According to transition-state theory on optB88-vdW//r²SCAN+rVV10, the reaction Ru(tmm)(CO)3 → C7H5O3Ru* + H* (by C-H scission; Ru(tmm)(CO)3 = tricarbonyl(trimethylenemethane)ruthenium) at a full inhibitor layer of 3-hexyne (bound by hexyne → C6H9* + ½ H2; 3.4 per nm²), less one molecule per cell, on bare Co(0001) (1.47 nm² cell, gas at 10 Pa) (remark: not checked against measurements; an unconfirmed saddle; assumes that the H is carried off; the reference layer relaxed to a lower form; with estimated vibrations) has a common logarithm of the net per-site reaction rate in s⁻¹ at 150 °C, competition from other reactions ignored of -0.2, a common logarithm of the net per-site reaction rate in s⁻¹ at 250 °C, competition from other reactions ignored of -0.5 and a common logarithm of the net per-site reaction rate in s⁻¹ at 350 °C, competition from other reactions ignored of -0.6.

According to PBEsol on rescaled r²SCAN geometries (VASP), Cu interstitial at the (111) ISF in cubic indium antimonide (space group F-43m) (+1 charge state, referenced to its preferred bulk site on the energetically favored side of the polar fault) (remark: not checked against measurements; a relaxation didn't converge; uncertain by about 0.005 eV from the potential step across the fault) has an E_site (0.2 Å from the fault midplane toward the anion face, neighbors: 3 Sb + 3 In) of -0.056 eV.

According to HSE06 ΔSCF on r²SCAN+rVV10 geometries, a C atom (in C6H21HfN3O4Ta; bonded to 3 H and N; one of 6 alike) of the adsorbed product of the step Ta-O-H* + Hf(NMe2)4 → Ta-O-Hf(NMe2)3* + HNMe2 (earlier: TaCl5 binds at O-H and loses Cl as HCl, then H2O replaces the grafted group's Cl with OH, releasing HCl (four times)) on (101) surface of α-cristobalite SiO2 with a single-silanol density of 4.9 nm⁻² (coverage = 0.61/nm2) (remark: not checked against measurements; the product may have lower forms) has a C 1s binding energy shift relative to C bonded to 3 H and one N in gas-phase TDMAH of -0.38 eV.

According to rev-vdW-DF2, P-substituted PtSi(011) (Si-terminated, one Si → P, site depth 1.9 Å) (indexed with b < a < c) (remark: this method missed its lab check on pure metals) has a substitutional impurity formation energy (μ_P set by gaseous PH3 minus 3/2 H2, μ_Si by bulk solid Si) of 0.48 eV and an energy of the impurity at this site relative to the same kind of site 5.1 Å deep (negative means more stable here) of -0.17 eV.

According to CCSD(T)//ωB97X-D3(BJ), the CHI⁻ + Cl dissociation channel of electron attachment to an isolated CHClI molecule (remark: not checked against measurements) has a thermodynamic threshold (T = 0 K) of 1.92 eV.

According to ωB97M-V//ωB97X-D3(BJ), the protolytic elimination of H2 from SiH2Cl2 + HCOOH to form SiHCl2OCHO in the gas phase has a reaction enthalpy ΔH_r (298 K) of -80.3 kJ mol⁻¹, a reaction free energy ΔG at 100 °C and 1 bar of -65.7 kJ mol⁻¹, a reaction free energy ΔG at 200 °C and 1 bar of -62.0 kJ mol⁻¹, a reaction free energy ΔG at 300 °C and 1 bar of -58.6 kJ mol⁻¹ and a reaction free energy ΔG at 400 °C and 1 bar of -55.5 kJ mol⁻¹.

At the rev-vdW-DF2 level, the dissociation step *CCHCHCHC → *CHCHCHC + *C on the (10-11) facet of Ru (remark: not checked against measurements) shows a reaction energy for separately adsorbed reactants and products of -0.48 eV.

At the DLPNO-CCSD(T)/CBS//B3LYP-D4 plus ωB97M-V/SMD solvation level, the aqueous cleavage of the Si-N bond of SiH3-NHSiH3 (a cluster model of hydrogen-rich nitride or polysilazane) by F⁻ (3 further explicit waters, etchant at 1 mol/L, associative path) (remark: this method missed its lab check; no saddle was found, so a constrained structure stands in for it) shows a ΔG‡ for Si-N bond cleavage via TS3 measured from the separated reactants at 25 °C of 77.2 kJ mol⁻¹.

At the ωB97M-V//ωB97X-D3(BJ) level, the gas-phase dissociation RuCl2Br⁺ → RuCl2⁺ + Br (remark: not checked against measurements; a ground state's spin is unsure) shows an E_diss at 0 K of 1.93 eV.

According to r2SCAN, the Σ13 [-111] symmetric tilt grain boundary with (431) boundary planes in IrAl (CsCl structure) (remark: not checked against measurements) has an interfacial work of separation of 3.13 J/m2.

According to r²SCAN+rVV10, Sn-alloyed polar Pca2₁ ZrO2 with Sn on 6.25% of cation sites (0 GPa, Zr30Sn2O64 quasirandom supercell, single configuration) has an average Born effective charge of Sn of 4.61 e, an average Born effective charge of Zr of 5.36 e and an average Born effective charge of O of -2.66 e.

According to r²SCAN ΔSCF on r²SCAN+rVV10 geometries, an O atom (bonded to C and Hf, and to Al of the surface; O-C 1.42 Å, O-Hf 2.33 Å, O-surface Al 1.85 Å) of intact adsorbed Hf(OMe)4 on non-crystalline Al2O3 carrying 7.2 OH per nm² of surface (coverage = 0.90/nm2) (remark: not checked against measurements; one small patch, and a learned potential made the glass; the surface is metastable, as it has a lower form; partly dissociated, with a bond stretched by over 18%; a bond of the surface opens) has an O 1s core-electron binding energy shift (ΔCEBE) relative to O bonded to both C and Hf in gas-phase tetramethoxyhafnium of -0.32 eV, an initial-state part of the O 1s shift (relative to O bonded to C and Hf in gaseous Hf(OMe)4) of 0.33 eV and a final-state (screening) part of the O 1s shift (relative to O bonded to C and Hf in gaseous Hf(OMe)4) of -0.65 eV.

At the HSE06 on r²SCAN geometries level, a Ga atom (bonded to 4 O at 1.83 to 1.84 Å) in InGaZnO4 (amorphous, quench rate = 270 K/ps) (undefected host, quenched structure no. 2) (remark: such values missed their lab check; a learned potential made the glass; the sign means little, as η is near 1) shows a NQCC C_Q for Ga-71 of -13.8 MHz.

According to PBEsol + Boltzmann transport, LiPt (space group P-6m2) (remark: the same calculation in r2SCAN missed its lab check) has a phonon-limited electrical resistivity along a at 295 K of 3.45 micro-ohm cm, a phonon-limited electrical resistivity along c at 295 K of 11.0 micro-ohm cm and an average electrical resistivity over crystal directions at 295 K, phonon scattering only of 4.48 micro-ohm cm.

At the r²SCAN with HSE06 band edges level, a Zn interstitial defect (Zn_i) in germanium (remark: an unsure finite-size correction; a lower state may be missing; this method missed its lab check on levels) shows a zero-phonon line for electron capture in charge state +1 of 0.39 eV, a Franck–Condon relaxation energy on electron trapping by the +1 charge state of 0.06 eV and an emission linewidth at room temperature for electron capture by the +1 charge state of 0.13 eV.

At the HSE06 on r²SCAN+rVV10 geometries level, polar orthorhombic (Pca21) Hf0.5Zr0.5O2 with La on 6.25% of the cation sites and compensating vacancies on 1.56% of the O sites ((111) film at -1% biaxial strain, one quasi-random Hf15Zr15La2O63 cell, uniform polarization reversal through the tetragonal structure) (remark: the tetragonal structure is distorted) shows a computed bandgap (at the transition state) of 5.11 eV.